DFT results

When a surface Ta atom (bonded to 10 Ta, and to Si and Cl of the adsorbate; 0.1 Å above the adsorbate-free surface's top heavy atom; Ta-Ta 2.79 to 3.56 Å, Ta-adsorbate Si 2.50 Å, Ta-adsorbate Cl 2.54 Å) beside reacted SiHCl3 (split into ClSi (on Ta), H (on Ta) and 2 × Cl (on Ta)) on bare Ta(110) (coverage 0.81 per nm²) is calculated with PBEsol ΔSCF on r²SCAN+rVV10 geometries (remark: its lab check passed, but had no case like this; other products may be lower), the core-level Ta 4f7/2 binding energy (from the Fermi level, calibrated to one measured line) is 21.88 eV and the core-level Ta 4f7/2 binding-energy shift (relative to the substrate's own line) is 0.32 eV.

We ran PBEsol ΔSCF on r²SCAN+rVV10 geometries on a surface Ta atom (bonded to 5 N, and to S of the adsorbate; 0.7 Å below the adsorbate-free surface's top heavy atom) beside intact adsorbed H2S on bare, distorted (100) surface of cubic TaN (coverage = 0.65/nm2) (remark: its lab check passed, but had no case like this; the thin slab distorts; the surface is metastable, as it has a lower form; the slab is probably too thin, so it may be 0.4 eV off; its calibration, in a metal, may not carry over; at best metastable, as a reacted form is lower) and found that its core-level Ta 4f7/2 binding energy (from the Fermi level, calibrated to one measured line) is 23.73 eV.